Simulation summary

1. La3GaO (C2/m): hybrid DFT (HSE06) (remark: doubtful: it includes the strain energy of another functional's geometry) formation energy -1.4 eV per atom
2. TiAu9 (C2/m): EAM (force field) lowest optical phonon at the zone centre (negative if imaginary) 39.09 cm⁻¹
3. BiSF (P6₃mc, No. 186), V_{F}⁰ defect, 24-atom cell: DFT (LDA) (remark: doubtful) net spin moment of the cell 0.109 μB, largest spin moment on one atom 0.034 μB
4. ordered In₀.₅Ga₀.₅S (C2/c, No. 15): DFT-PBEsol bulk modulus 24 GPa
5. Ba₂CdSe₃ (Pnma, No. 62), Bi_{Cd} defect, 1 in 8: hybrid DFT (HSE06) (remark: doubtful: it includes the strain energy of another functional's geometry) substitution energy 2.7 eV
6. LaTi₂Rh₂ (I4/mmm, No. 139), Lu_{La} defect, 1 in 5: DFT (r2SCAN) lattice constant a 4.281 Å, lattice constant c 10.72 Å, mean distance from the doped site to its 16 nearest neighbours 3.344 Å, change in volume per atom -1.410 %
7. Ti6Bi2N (P-3m1), neutral Bi interstitial, 27-atom cell: DFT (LDA) density of states within about 0.4 eV of the Fermi level 0.866 states/eV per atom
8. TiFe2Ga (Fm-3m), neutral Ga-on-Ti antisite, 32-atom cell, from the pure elements: BEEF-vdW (remark: doubtful: it includes the strain energy of another functional's geometry) formation energy 1.0 eV